DFT results

At the HSE06 (relaxed in HSE06) level, substitutional N on the O site in amorphous In-Ga-O (In:Ga = 1:2) (at an O site originally bonded to Ga at 1.85 Å, In at 2.12 Å, In at 2.19 Å, Ga at 2.21 Å) (remark: a learned potential made the glass; not checked against measurements, and a related check on crystals missed; one site in one model; a lower form of another sort isn't counted) shows an effective U of the defect of -2.89 eV.